PBEsol barriers and modes in the five-frequency model run on dilute solid solution of antimony in copper at 355 °C finished: log₁₀[D_solute/(cm² s⁻¹)] = -15.80
PBEsol barriers and modes in the five-frequency model run on Nb impurity in Cu at 565 °C and −1.5 GPa (remark: positive pressure is hydrostatic tension) finished: log₁₀[D_solute/(cm² s⁻¹)] = -13.89
PBEsol barriers and modes in the five-frequency model run on Sb impurity in Ag at 400 °C and −1.5 GPa (remark: positive pressure is hydrostatic tension) finished: log₁₀[D_solute/(cm² s⁻¹)] = -14.58
PBEsol barriers and modes in the five-frequency model run on dilute solid solution of tin in copper at 345 °C finished: log₁₀[D_solute/(cm² s⁻¹)] = -16.57
PBEsol barriers and modes in the five-frequency model run on As in Cu at 750 °C and +0.8 GPa (remark: positive pressure is hydrostatic tension) finished: log₁₀[D_solute/(cm² s⁻¹)] = -10.54
PBEsol barriers and modes in the five-frequency model run on Au impurity in Cu at 575 °C and +0.4 GPa (remark: positive pressure is hydrostatic tension) finished: log₁₀[D_solute/(cm² s⁻¹)] = -13.86
PBEsol barriers and modes in the five-frequency model run on Mg impurity in Al at 230 °C and +0.4 GPa (remark: positive pressure is hydrostatic tension) finished: log₁₀[D_solute/(cm² s⁻¹)] = -14.44
PBEsol barriers and modes in the five-frequency model run on Al in Cu at 600 °C and −0.9 GPa (remark: positive pressure is hydrostatic tension) finished: log₁₀[D_solute/(cm² s⁻¹)] = -13.91
PBEsol barriers and modes in the five-frequency model run on Tl impurity in Ir at 800 °C and +1.5 GPa (remark: positive pressure is hydrostatic tension) finished: log₁₀[D_solute/(cm² s⁻¹)] = -21.48
PBEsol barriers and modes in the five-frequency model run on Bi impurity in Ag at 320 °C and +1.5 GPa (remark: positive pressure is hydrostatic tension) finished: log₁₀[D_solute/(cm² s⁻¹)] = -13.85
PBEsol barriers and modes in the five-frequency model run on Pb in Ag at 295 °C and −1.2 GPa (remark: positive pressure is hydrostatic tension) finished: log₁₀[D_solute/(cm² s⁻¹)] = -16.46
PBEsol barriers and modes in the five-frequency model run on Cd in Cu at 415 °C and −0.8 GPa (remark: positive pressure is hydrostatic tension) finished: log₁₀[D_solute/(cm² s⁻¹)] = -16.48
PBEsol barriers and modes in the five-frequency model run on Tl impurity in Cu at 800 °C and −0.5 GPa (remark: positive pressure is hydrostatic tension) finished: log₁₀[D_solute/(cm² s⁻¹)] = -10.45